{"formula": "monoclinic hafnia", "sg": "P2₁/c", "case": "hydrogen–oxygen defect pair (Hᵢ–Oᵢ), net spin 0 μB at charge +1 and 1 μB at charge 0, in a metastable form at charge 0", "xc": "r2SCAN meta-GGA", "remark": "one charge is never the lowest (negative U); this method missed its lab check", "(+1/0) CTL above the VBM [eV]": 1.58, "(+1/0) CTL below the CBM [eV]": 3.01}
{"formula": "aqueous cleavage of the Si-C bond of SiF3-C≡CH (a cluster model of a low-k film, as made or after a plasma) by acid hydrolysis with H3O⁺", "case": "3 further explicit waters, etchant at 1 mol/L, associative path", "xc": "ωB97M-V/C-PCM//B3LYP-D4", "remark": "this method missed its lab check; probably too high, as the hydronium must stay beside the bond", "Gibbs free energy barrier at 25 °C (largest rise from the reactants or any preceding minimum) [kJ mol⁻¹]": 142.7, "log10 k (Eyring, per bond, k in s⁻¹, 25 °C, 1 M etchant)": -12.2}
{"formula": "alpha-aluminum oxide", "case": "cobalt-for-aluminum substitution (CoAl), charge +1, spin 1/2, about C3 symmetry, nucleus: Co with 6 O at 1.86 to 1.90 Å, part of the defect and with the most spin", "xc": "PBEsol on HSE06 geometries", "remark": "transition-metal guests' couplings missed their lab check; the orbital term is left out, and may be large", "⁵⁹Co isotropic hyperfine parameter a [MHz]": -105, "axial hyperfine interaction constant b for Co-59 (A∥ = a + 2b) [MHz]": 139}
{"formula": "w-aluminum nitride", "case": "boron–scandium defect pair (BAl–ScAl), charge 0, C1 symmetry, local vibrational mode: the 2nd highest of 2, mostly of atoms other than the defect's B, in a phonon gap", "xc": "RPBE at r2SCAN's lattice", "remark": "its lab check passed, but had no case like this", "harm. freq. [cm^-1]": 595}
{"formula": "the gas-phase oxidative addition Pt(CH3)2(cod) + Cl2 → Pt(CH3)2(cod)Cl2", "case": "cod: 1,5-cyclooctadiene", "xc": "r2SCAN-D4//ωB97X-D3(BJ)", "remark": "the same calculation in ωB97M-V missed its lab check on transition metals' reaction enthalpies; a species has a lower, rearranged form; a species has a lower isomer", "H(products) − H(reactants) at 298 K [kJ mol⁻¹]": -176.4}
{"formula": "defect complex of an oxygen vacancy and an added nitrogen atom near the a-Al₂O₃/a-InGaZnO₄ heterointerface", "case": "2.0 Å into the amorphous Al2O3 from interface 2", "xc": "HISS", "remark": "one site in one model; the passivant doesn't stay bonded at the defect; includes a wider rearrangement of the stack; an unsure charge correction; its depth differs with its charge; the same calculation in HSE06 missed its lab check", "Fermi level above the amorphous InGaZnO₄ VBM at which charge states +5 and +4 have equal formation energy [eV]": 1.43, "Fermi level above the amorphous InGaZnO₄ VBM at which charge states +4 and +1 have equal formation energy [eV]": 2.10}
{"formula": "bare β-Si3N4(0001)", "case": "F atom (bonded to C; F-C 1.31 Å) of intact adsorbed octafluorocyclobutane, coverage 0.67 per nm²", "xc": "r2SCAN ΔSCF on r2SCAN+rVV10 geometries", "remark": "not checked against measurements; the surface is metastable, as it has a lower form; at best metastable, as a reacted form is lower", "F 1s core-level shift (CLS) from the line of F bound to C in gas-phase C₄F₈ [eV]": 0.00, "F 1s binding-energy shift excluding final-state relaxation, relative to F bound to C in gaseous C₄F₈ [eV]": 1.31, "final-state contribution to the F 1s core-level shift relative to F bonded to C in gas-phase C₄F₈ [eV]": -1.31}
{"formula": "reaction C2H2* → 2 CH* on Si/Ti-terminated C54-TiSi2(131) (axes a < b < c)", "xc": "harmonic transition-state theory on RPBE//rev-vdW-DF2", "log10(k_f/s⁻¹) at 200 °C": 0.9, "log10(k_f/s⁻¹) at 300 °C": 3.1, "log10(k_f/s⁻¹) at 400 °C": 4.6, "base-10 logarithm of the per-site reverse rate constant in s⁻¹ at 300 °C and unit coverages": 3.4, "log10 of the reactive sticking probability at 300 °C": 0.0}